CHf3N3Ta (Pm-3m) / PBEsol / atomic volume 11.3 Å³/atom
LaRh2Zn3 (P6/mmm), -1% [1-100] uniaxial strain / PBEsol / atomic volume 17.0 Å³/atom
1T-vanadium(IV) sulfide, uniaxial strain ∥ [11-20]: +2.4%, transverse dimensions constant / r2SCAN / N(E) within ~0.2 eV of EF 0.338 states/eV per atom / Fermi velocity averaged over the Fermi surface 1.390 10⁵ m/s / spin polarization near the Fermi level 89.61 % / largest on-site spin moment 1.133 μB
CdSiN2 (I-42d) / r2SCAN+D4 (remark: without LO-TO splitting) / ω_max(Γ) 929 cm^-1